DFT results

compound; case; theory; remark; energy of the 0/-2 transition level relative to the valence-band edge of GaN [eV]
O_i near the Al2O3/GaN(0001) interface; 5.1 Å into a-Al2O3 from interface 2, N-face GaN(000-1)/a-Al2O3, bonded to 2 Al + 1 O for q = 0, to 3 Al for q = -2; HISS; "one site in one model; the same calculation in HSE06 missed its lab check"; 1.58